Calculated properties

- reaction HCO* → CH* + O* on Al-terminated D023-ZrAl3(110): harmonic transition-state theory on RPBE//rev-vdW-DF2 log10 k_fwd (s⁻¹) at 200 °C 10.5, log10 k_fwd (s⁻¹) at 300 °C 11.0, log10 k_fwd (s⁻¹) at 400 °C 11.3, lg(k_rev/s⁻¹) at 300 °C, site-normalised, unit coverages -6.1
- reaction acac* → CH3C(CH)O* + CH3CO* on Ir(100), acac: acetylacetonate: harmonic transition-state theory on rev-vdW-DF2 (remark: this method missed its lab check on barriers) log10 k_fwd (s⁻¹) at 200 °C 9.0, log10 k_fwd (s⁻¹) at 300 °C 9.8, log10 k_fwd (s⁻¹) at 400 °C 10.3, lg(k_rev/s⁻¹) at 300 °C, site-normalised, unit coverages 2.4
- the reaction cyclo[CH(SiI2)CHCHCHCH]* → (Cp)* + SiI2* on Si/Ti-terminated C54-TiSi2(131) (axes a < b < c): harmonic transition-state theory on rev-vdW-DF2 (remark: this method missed its lab check on barriers) log10 k_fwd (s⁻¹) at 200 °C 6.2, log10 k_fwd (s⁻¹) at 300 °C 7.4, log10 k_fwd (s⁻¹) at 400 °C 8.3, lg(k_rev/s⁻¹) at 300 °C, site-normalised, unit coverages 1.1
- reaction Rh(EtCp)(cod)* → Rh(cyclo[CH2CH2CHCHCH2CHCHCH])(EtCp)* + H* on Rh(211) precovered with 7.3 CO per nm², 1.78 nm² cell, cod: 1,5-cyclooctadiene: harmonic transition-state theory on RPBE//rev-vdW-DF2 (remark: the saddle has no imaginary mode on a rigid slab; may be too fast, as any rise to the separated fragments isn't counted; the reactant is unbound in this method, so this means little) log10 k_fwd (s⁻¹) at 200 °C 0.2, log10 k_fwd (s⁻¹) at 300 °C 2.3, log10 k_fwd (s⁻¹) at 400 °C 3.9
- reaction CH3* → CH2* + H* on Al/Co-terminated CoAl(110) with 7.7 CH3 per nm² preadsorbed, 0.91 nm² cell: harmonic transition-state theory on r²SCAN+rVV10//rev-vdW-DF2 (remark: the same calculation in rev-vdW-DF2 missed its lab check on clean surfaces' barriers; the energy of spin polarization is rev-vdW-DF2's; the program warned about an electronic state; the slab's lower magnetic state isn't used) log10 k_fwd (s⁻¹) at 200 °C 10.4, log10 k_fwd (s⁻¹) at 300 °C 10.8, log10 k_fwd (s⁻¹) at 400 °C 11.2
- CH3C(C)C(C)CH3(ads) → CH3C(C)C(C)CH2(ads) + H(ads) on RuAl(110) with mixed Al/Ru termination: harmonic transition-state theory on rev-vdW-DF2 (remark: this method missed its lab check on barriers) log10 k_fwd (s⁻¹) at 200 °C 3.3, log10 k_fwd (s⁻¹) at 300 °C 4.8, log10 k_fwd (s⁻¹) at 400 °C 5.9, lg(k_rev/s⁻¹) at 300 °C, site-normalised, unit coverages 6.1
- the reaction CH3CH2OH* → CH3CH2O* + H* on Ru(0001) precovered with 1.3 hfac per nm², 1.59 nm² cell, hfac: hexafluoroacetylacetonate: harmonic transition-state theory on optB88-vdW//rev-vdW-DF2 (remark: the same calculation in rev-vdW-DF2 missed its lab check on clean surfaces' barriers; the barrier may be too high, as the path starts above the reactants' lowest state) log10 k_fwd (s⁻¹) at 200 °C 2.1, log10 k_fwd (s⁻¹) at 300 °C 4.0, log10 k_fwd (s⁻¹) at 400 °C 5.4, lg(k_rev/s⁻¹) at 300 °C, site-normalised, unit coverages -0.3
- reaction HfHCpCl2* → HfCpCl2* + H* on Hf/N-terminated HfN(100): harmonic transition-state theory on r²SCAN+rVV10//rev-vdW-DF2 (remark: the same calculation in rev-vdW-DF2 missed its lab check on barriers) log10 k_fwd (s⁻¹) at 200 °C 2.8, log10 k_fwd (s⁻¹) at 300 °C 4.7, log10 k_fwd (s⁻¹) at 400 °C 6.0, lg(k_rev/s⁻¹) at 300 °C, site-normalised, unit coverages 9.6
- surface reaction SiH2I2* → SiH2I* + I* on CoSi (100), Co/Si-terminated, carrying 5.1 I per nm² beforehand, 1.17 nm² cell: harmonic transition-state theory on r²SCAN+rVV10//rev-vdW-DF2 (remark: the same calculation in rev-vdW-DF2 missed its lab check on clean surfaces' barriers; it may split as it lands; the layer rearranges into a higher form than its reference, and a lower one may exist; the search may have missed a lower arrangement of the layer; only an estimate, as no saddle converged; the slab's lower magnetic state isn't used) log10 k_fwd (s⁻¹) at 200 °C -1.6, log10 k_fwd (s⁻¹) at 300 °C 0.7, log10 k_fwd (s⁻¹) at 400 °C 2.3
- reaction Pt(CH3)2(cod)* → Pt(CH2)(CH3)(cod)* + H* on Pt(111), cod: 1,5-cyclooctadiene: harmonic transition-state theory on r²SCAN+rVV10//rev-vdW-DF2 (remark: the same calculation in rev-vdW-DF2 missed its lab check on barriers; it probably has a faster way to split) log10 k_fwd (s⁻¹) at 200 °C 6.2, log10 k_fwd (s⁻¹) at 300 °C 7.4, log10 k_fwd (s⁻¹) at 400 °C 8.3, log10 of the fraction of gas-phase collisions with the surface that lead to reaction at 300 °C 0.0
- CH2N(CH2)CH2(ads) → CH2NCH2(ads) + CH2(ads) on η2-phase CuAl(001), Al/Cu-terminated, Miller indices referred to axes b < c < a: harmonic transition-state theory on RPBE//rev-vdW-DF2 (remark: a much lower path may exist) log10 k_fwd (s⁻¹) at 200 °C -4.0, log10 k_fwd (s⁻¹) at 300 °C -1.0, log10 k_fwd (s⁻¹) at 400 °C 1.1, lg(k_rev/s⁻¹) at 300 °C, site-normalised, unit coverages -6.9
- surface reaction Co(PF3)4_ads → Co(PF3)3_ads + PF3_ads at the Co/Si-terminated (110) surface of CoSi2: harmonic transition-state theory on optB88-vdW//rev-vdW-DF2 (remark: the same calculation in rev-vdW-DF2 missed its lab check on barriers) log10 k_fwd (s⁻¹) at 200 °C 6.3, log10 k_fwd (s⁻¹) at 300 °C 7.1, log10 k_fwd (s⁻¹) at 400 °C 7.7, lg(k_rev/s⁻¹) at 300 °C, site-normalised, unit coverages -16.0